Computed values

LaAg4Al2 (I4/mmm) by hybrid DFT (HSE06) -> calculated band-gap energy 0.00 eV
AlGa5P6 (P31m), cell parameters taken from Ga5AlAs6 by HSEsol -> calculated band-gap energy 1.76 eV
CdHgSe2 (R3m) by r2SCANh -> calculated band-gap energy 0.53 eV
H2K2S (C2/c) by hybrid DFT (HSE06) -> calculated band-gap energy 4.78 eV